DFT results

the dissociation of adsorbed SiH₂I₂ into adsorbed SiH₂I and I on Ni/Si-terminated NiSi(111) at a preadsorbed Si coverage of 2.6 nm⁻² (1.16 nm² cell) was studied in optB88-vdW//rev-vdW-DF2 (remark: not checked against measurements), where its reaction energy for separately adsorbed reactants and products equals -0.87 eV.
CrO₂F₄²⁻ (aq) (octahedral, singlet) was studied in B3LYP-D4/C-PCM with 12 explicit outer waters, where its mean bond length ⟨Cr–F⟩ equals 1.950 angstrom, its average Cr–O(oxo) bond length equals 1.568 angstrom, its number of solute–H···OH₂ hydrogen bonds to the outer waters equals 0.00 and its H-bond count with outer waters (solute as acceptor) equals 6.
Within optB88-vdW//r2SCAN+rVV10, the reaction O-H* + MoCl5 → O-MoCl4* + HCl on a-HfO₂ slab with 6.7 surface OH per nm² (1.19 nm² cell) (remark: not checked against measurements; one patch of a glass that a learned potential made) is found to have an overall reaction energy, separated reactants to separated products (annealed surface) of -2.00 eV.
A zirconium–oxygen divacancy in monoclinic ordered Hf₀.₅Zr₀.₅O₂ (No. 7) (polar orthorhombic phase, Hf and Zr in alternate (001) planes, charge -3, spin 1/2, on the O site with 1 Hf and 2 Zr at a mean 2.11 Å, about C1 symmetry, nucleus: O with 2 Hf at 2.13 to 2.22 Å and 2 Zr at 2.13 to 2.26 Å, 5.59 Å from the atom with the most spin) was studied in DFT-HSE06, where its Np↑ − Np↓ in the atom's PAW sphere equals 0.004 electrons.
Within r2SCAN with semicore states, an In atom (bonded to 6 O at 2.10 to 2.48 Å) in non-crystalline In–Ga–Zn oxide with [In]:[Ga]:[Zn] = 5:1:3 (defect-free, quenched sample 4) (remark: such values missed their lab check, which had only other elements; a learned potential made the glass) is found to have a ¹¹⁵In quadrupolar coupling constant C_Q of 158 MHz.
Within ωB97X-D3(BJ), gaseous AlH2(OiPr) (name: dihydrido(isopropoxo)aluminium) is found to have a Hirshfeld partial charge on aluminum of 0.55 e, a Hirshfeld atomic charge of each terminal H bound to the Al centre of -0.16 e and a Hirshfeld charge on the isopropoxide ligand of -0.23 e.
A H interstitial defect neighboring a F interstitial defect in low quartz (silicon dioxide) (charge 0, C1 symmetry, local vibrational mode: the 3rd highest of 3, mostly of atoms other than the defect's H and F, in a phonon gap) was studied in HSE06 at r2SCAN's lattice (remark: its lab check passed, but had no case like this), where its vibrational wavenumber in the harmonic approximation using a cell with 72 sites and a single k point equals 900 1/cm.
Within DLPNO-CCSD(T)/CBS//B3LYP-D4 plus ωB97M-V/SMD solvation, the aqueous cleavage of the Si-O bond of SiH3-OH by F⁻ (3 further explicit waters, etchant at 1 mol/L, associative path) (remark: this method missed its lab check; the change with temperature is unreliable; rough, as its top isn't a saddle) is found to have a log10 of the pseudo-first-order Eyring rate constant per bond in s⁻¹ at 80 °C and 1 mol/L etchant of -0.8.
the gas-phase dissociative electron attachment e⁻ + CuMe → Cu + CH3⁻ was studied in PBE0-D3(BJ)//ωB97X-D3(BJ) (remark: not checked against measurements), where its 0 K thermochemical threshold energy equals 2.37 eV.
Within B2GP-PLYP-D3(BJ)//ωB97X-D3(BJ), the gas-phase dissociative electron attachment e⁻ + AlCl2(AsH3) → AlCl(AsH3) + Cl⁻ (remark: not checked against measurements) is found to have a 0 K thermochemical threshold energy of -0.19 eV.
the gas-phase dissociation AsH2(OMe) → AsH(OMe) + H was studied in B2GP-PLYP-D3(BJ)//ωB97X-D3(BJ) (remark: not checked against measurements), where its ΔE_diss(0 K) equals 2.88 eV.
Within LAK on r2SCAN geometries, an O atom (bonded to 1 Ga and 3 Zn; 3.95 Å from the defect) at interstitial H (charge -1; as a hydroxyl; nearest metals Ga at 2.3 Å, Zn at 2.4 Å, Zn at 2.5 Å, Zn at 2.5 Å and In at 3.1 Å) in non-crystalline In–Ga–Zn oxide with [In]:[Ga]:[Zn] = 1:1:2 (remark: such values missed their lab check; a learned potential made the glass; it may ionize in a larger cell; metals trap two of the electrons, and in HSE06 such forms are almost never as stable as charge +1) is found to have a NQCC C_Q for ¹⁷O of 1.29 MHz.
Within PBE0-D3(BJ)//ωB97X-D3(BJ), gaseous NbOCl2 (name: dichlorooxoniobium) (remark: not checked against measurements; a ground state's spin is unsure) is found to have an EA (adiabatic) of 2.12 eV and an anion vertical electron detachment energy (VEDE) of 2.43 eV.
atomic Cl adsorbed on GaN(0001), with three Cl for every four top Ga atoms (coverage 0.95 per nm²) was studied in HSE06-D3//r2SCAN+rVV10 (remark: not checked against measurements; the slab has an unscreened polarization field; at best metastable, as a reacted form is lower in r2SCAN+rVV10), where its adsorbate binding energy Eb (more negative = stronger binding) equals -0.83 eV and its ΔE_ads relative to ½ Cl₂(g) equals 0.48 eV.
The reaction C4H12NSi* + H2 → C4H13NSi + H* at a full inhibitor layer of bis(dimethylamino)dimethylsilane (bound by SiMe2(NMe2)2 + H* → SiC4H12N* + C2H7N; 3.1 per nm²) on amorphous Ta2O5 with 4.7 OH per nm² (1.27 nm² cell) was studied in optB88-vdW//r2SCAN+rVV10 (remark: r2SCAN+rVV10 missed its lab check on layers' densities and losses; one patch of a glass that a learned potential made; the slab has a lower form), where its energy of the separated products relative to the separated reactants equals 1.71 eV.
one Sn atom on free-standing monolayer 1H-MoS2 with O in place of both S atoms of one column was studied in RPBE on r2SCAN+rVV10 geometries (remark: the same calculation in r2SCAN+rVV10 missed its lab check), where its −ΔE_ads at the most stable site, relative to the free atom equals 0.65 eV, its transition-state energy for penetration relative to the free atom equals 5.04 eV, its energy of the lowest-energy site referenced to the adatom on the pristine sheet equals -0.01 eV and its relative energy of the pass-through transition state (zero: adatom on pristine sheet) equals 5.68 eV.
Within DFT-r2SCAN, the P-4m2 phase of Si₃Ge with indium substituted for 0.694% of its silicon atoms (2.5×10²⁰ dopants per cm³) (ordered alloy, periodic array of neutral dopants, site beside 2 Si and 2 Ge, at the undoped r2SCAN lattice, site symmetry mm2, no spin-orbit coupling) (remark: not checked against measurements; another form is close in energy, and other methods may prefer it) is found to have a carrier group velocity at the Fermi surface divided by that of the pristine host band, corrected for the array's zone folding of 0.94, an unfolded spectral weight at the Fermi wave vector kF of 83 %, an In-projected weight of the band at EF of 4.1 % and a contribution of the replaced host atom to the band at the Fermi surface before doping of 0.5 %.
the elementary step BN(CH₃)₂* + * → N(CH₃)₂* + B* on Mo(111) was studied in harmonic transition-state theory on rev-vdW-DF2 (remark: this method missed its lab check on barriers), where its log10 of the rate constant of the forward reaction in s⁻¹ at 200 °C equals 2.1, its log10 of the rate constant of the forward reaction in s⁻¹ at 300 °C equals 4.1 and its log10 of the rate constant of the forward reaction in s⁻¹ at 400 °C equals 5.5.
Within DD-PBE0 on HSE06 geometries, an Au substitutional in silicon-I (charge 0, spin 1/2, about C1 symmetry) (remark: not the lowest state that a search found; the ground state is unsure) is found to have a sum of Au atomic spin populations of 0.16 electrons and a sum of Si atomic spin populations of 0.84 electrons.
Within DFT-r2SCAN, tetragonal (P42/nmc) Hf₀.₅Zr₀.₅O₂ doped with 6.25 at.% Si (cation basis) (clamped to the polar phase's (001) plane at +1% biaxial strain, in its own lowest orientation, one quasi-random Hf15Zr15Si2O64 cell) (remark: not checked against measurements; the tetragonal cell is distorted, and is tetragonal only on average) is found to have a computed band gap (counting any defect levels) of 4.64 eV.
Within scalar-relativistic Hartree-Fock, the isolated neutral K–Ti diatomic system (lowest electronic state found, relative to the separate atoms) (remark: not checked against measurements) is found to have a pair interaction energy at an interatomic distance of 1.8 Å of 6.826 eV, a pair interaction energy at an interatomic distance of 2 Å of 4.144 eV, a pair interaction energy at an interatomic distance of 2.2 Å of 2.801 eV, a pair interaction energy at an interatomic distance of 2.4 Å of 2.063 eV, a pair interaction energy at an interatomic distance of 2.6 Å of 1.602 eV and a pair interaction energy at an interatomic distance of 2.8 Å of 1.145 eV.
Within HSE06 ΔSCF on r2SCAN geometries, the O atom (of those within 4 Å) whose 1s level changes most at an O vacancy holding one H (charge +1) in amorphous Ga₂O₃ (a-Ga₂O₃) (remark: not checked against measurements; a learned potential made the glass; without the cell's charged background, about 0.2 eV higher per unit of positive charge; some sites include a lasting rearrangement of the glass) is found to have a site-averaged O 1s CLS (12 sites, site BE minus mean O BE in the defect-free film) of 0.40 eV, a minimum ΔEB(O 1s) over 12 sites, referenced to the mean for O in the defect-free film of -1.06 eV and a XPS binding-energy shift of O 1s from the oxygen average in the defect-free film (highest value among 12 sites) of 1.24 eV.
solid Ru(C18H30)(cod) (C18H30 has SMILES CCc1c(CC)c(CC)c(CC)c(CC)c1CC) (molecular crystal, space group P-1, 2 formula units per primitive cell) was studied in PBE0-D4//rev-vdW-DF2 (remark: the same calculation in rev-vdW-DF2 missed its lab check on differences between like compounds), where its E_sub (no ZPE or thermal corrections) equals 119.7 kJ/mol, its sublimation enthalpy at 298 K from the static energy with a −2RT correction equals 114.7 kJ/mol and its ΔE_disp (D4 part of the static sublimation energy) equals 145.9 kJ/mol.
The reaction PH2* → PH* + H* (decomposition of an adsorbed fragment; the group's H moves to a surface Si atom that is two bonds from its site) at two neighbouring top atoms (Si-PH2 and bare Si) on otherwise H-terminated 4H-SiC(0001) (0.98 nm² cell) was studied in transition-state theory on RPBE//r2SCAN+rVV10 (remark: r2SCAN+rVV10 missed its lab check on barriers), where its log10 of the rate constant in s⁻¹ at 1100 °C equals 11.7, its log10 of the rate constant in s⁻¹ at 1350 °C equals 11.9 and its log10 of the rate constant in s⁻¹ at 1600 °C equals 12.0.